DFT results

When Rb4HI2Cl [Cmmm] is calculated with vdW-DF3-opt1 (remark: doubtful: it includes the strain energy of another functional's geometry), the ΔE_mix vs. Cmmm Rb4HCl3 and Cmmm Rb4HI3 is 47.77 meV/atom.

When Rb4HICl2 [Cmmm] is calculated with AM05 (remark: doubtful: it includes the strain energy of another functional's geometry), the ΔE_mix vs. Cmmm Rb4HCl3 and Cmmm Rb4HI3 is 5.716 meV/atom.